DFT results

## wurtzite-derived Mg2SbN3, uniaxial strain ∥ [001]: -0.8%
DFT-PBEsol results
strain energy Es: 0.387 meV per atom
uniaxial normal stress (compression negative): -1.064 GPa